intermetallic Sc2Ir3Ga (space group P63/mmc) was studied in DFT (r2SCAN), where its absorptive part of the interband relative permittivity at 3 eV equals 18 and its absorptive part of the interband relative permittivity at 5 eV equals 7.4. Within DFT (r2SCAN), intermetallic Mg3RhBi (space group Pm) is found to have a mean Bader basin volume V_Bader of Mg of 9.6 Å³, a mean Bader basin volume V_Bader of Rh of 35.9 Å³ and a mean Bader basin volume V_Bader of Bi of 41.6 Å³. Na3Tl3PuBr8 (sodium thallium plutonium bromide) (space group R-3m) was studied in r²SCAN+rVV10, where its calculated VBM–CBM gap equals 0.06 eV. Within r²SCAN shifted to the HSE06 gap, Ag3IO6 (space group C2/m) is found to have a 589 nm refractive index for polarization 33° off the c-axis of 1.16, a n (E ∥ b, λ = 589 nm) of 1.52 and an index of refraction at 11° to the a-axis for a wavelength of 589 nm of 2.19. CaPdAg (space group Imma) was studied in DFT (r2SCAN), where its average partial charge on calcium by Bader partitioning equals 1.35 e, its average partial charge on palladium by Bader partitioning equals -0.85 e and its average partial charge on silver by Bader partitioning equals -0.50 e. Within r²SCAN+U, TiGeMoO6 (space group P-31c) is found to have a Curie-Weiss temperature θCW of -74 K. BaSn(SO4)2 (space group P-3) was studied in DFT (r2SCAN), where its formation enthalpy equals -1.89 eV/atom. Within DFT (r2SCAN), intermetallic RhIr2Ga4 (space group I4/mmm) is found to have an absorptive part of the interband relative permittivity at 0.5 eV of 53, an absorptive part of the interband relative permittivity at 0.75 eV of 63, an absorptive part of the interband relative permittivity at 1 eV of 52, an absorptive part of the interband relative permittivity at 1.25 eV of 18, an absorptive part of the interband relative permittivity at 1.5 eV of 11 and an absorptive part of the interband relative permittivity at 2 eV of 18. Within r²SCAN + SOC, Li2CaZrCl8 (lithium calcium zirconium chloride) (space group P-1) is found to have a spin splitting ΔEVB of 0.00 meV, a valence-band spin-splitting coefficient α of 0.00 eV Å, a spin splitting ΔCB of 0.00 meV and a CB spin-splitting coefficient α of 0.00 eV Å. 6H-ZnSe (space group P63mc) was studied in r²SCAN + SOC, where its spin splitting ΔEVB equals 0.00 meV and its spin splitting ΔCB equals 0.00 meV. Within DFT (r2SCAN), intermetallic FeRh2Pd (space group R-3m) is found to have an absorptive part of the interband relative permittivity at 0.5 eV of 147, an absorptive part of the interband relative permittivity at 0.75 eV of 83, an absorptive part of the interband relative permittivity at 1 eV of 50, an absorptive part of the interband relative permittivity at 1.25 eV of 42, an absorptive part of the interband relative permittivity at 1.5 eV of 40 and an absorptive part of the interband relative permittivity at 2 eV of 25. Within r²SCAN+U, GaGeMoO6 (space group P42nm) is found to have a net magnetic moment μ of 0.00 μ_B/atom.